Computed values

With GGA-PBEsol, we obtain for a 2D form of AlS an ionization potential of 6.21 eV. Calculations on a 2D form of MoWTe4 with r²SCAN yield an ionization potential of 4.97 eV.